DFT results

Crystal & Space group & System & Functional & Remark & Result \\
\hline
Au2CuInSn4 & P2/m & - & r2SCAN+D3(BJ) & doubtful: it includes the strain energy of another functional's geometry & E_f -0.02 eV atom⁻¹ \\
Cd4NiSe5 & R3m & at 2 gigapascals & DFT (LDA) & - & net spin moment 0.09 Bohr magnetons per atom \\